Calculations on the (211) surface of MgAg2Sn [Fm-3m] with DFT (r2SCAN) yield a surface formation energy of 0.5 J m⁻².